Computed values

We ran r2SCAN on r2SCAN+rVV10 geometries on a free-standing (001) film of 8 cation layers cut from monoclinic (P21/c) HfO2 (with 2 H2O taken up on each face per 26 Å² cell) (remark: the same calculation in r2SCAN+rVV10 missed its lab check) and found that its surface energy σ (mean of both faces, relative to the crystal and free H2O at 0 K) is -0.1 J/m² and its adsorption energy per H₂O relative to the bare film (negative if favorable) is -1.529 eV. When a free-standing (1̄01) slab of monoclinic (P21/c) ZrO₂ with 8 cation layers (double-sided H₂O adsorption, 5 per side per 35 Å² cell) is calculated with one-shot HSE06 on r2SCAN+rVV10 orbitals and geometries (remark: the same calculation in r2SCAN+rVV10 missed its lab check), the surface energy σ (mean of both faces, relative to the crystal and free H2O at 0 K) is -0.6 J/m² and the adsorption energy per H₂O relative to the bare film (negative if favorable) is -0.869 eV. When a free-standing (1̄01) slab of monoclinic (P21/c) Hf₀.₅Zr₀.₅O₂ with 8 cation layers (Hf and Zr planes interleaved one by one, +1.5% applied biaxial strain, both faces bare) is calculated with r2SCAN on r2SCAN+rVV10 geometries (remark: not checked against measurements), the surface energy σ (mean of both faces, relative to the equally strained crystal) is 1.5 J/m², the energy relative to the unstrained bulk monoclinic (P21/c) phase is 425.6 meV per cation, the parent-crystal energy at the film's strain, referenced to the bulk monoclinic P21/c phase at zero strain is 15.3 meV per cation and the absolute electrostatic potential energy difference between the vacuum regions on either side of the slab is 0.00 eV.